Simulation summary

Task: estimate the r2SCAN+U result for Ca₂MnInO₅ (P2₁).
Answer: centroid of the Ca-projected phonon DOS 213 1/cm, centroid of the Mn-projected phonon DOS 266 1/cm, centroid of the In-projected phonon DOS 177 1/cm and centroid of the O-projected phonon DOS 392 1/cm

Q: What does r²SCAN give for Co₅GaAl₄ (P4/mmm)?
A: The centroid of the Co-projected phonon DOS is 226 1/cm, the centroid of the Ga-projected phonon DOS is 199 1/cm and the centroid of the Al-projected phonon DOS is 331 1/cm.

Q: What does r²SCAN give for Tb₃ONSe₂ (C2/m)?
A: The centroid of the Tb-projected phonon DOS is 129 1/cm, the centroid of the O-projected phonon DOS is 406 1/cm, the centroid of the N-projected phonon DOS is 483 1/cm and the centroid of the Se-projected phonon DOS is 141 1/cm.

Task: estimate the r2SCAN+U result for ScIn₂VO₆ (R3).
Answer: centroid of the Sc-projected phonon DOS 282 1/cm, centroid of the In-projected phonon DOS 167 1/cm, centroid of the V-projected phonon DOS 287 1/cm and centroid of the O-projected phonon DOS 418 1/cm